{"compound": "Dy2Te4O11", "space_group": "#15", "method": "hybrid DFT (HSE06)", "remark": "without LO-TO splitting", "highest Γ-point phonon frequency [cm⁻¹]": 810}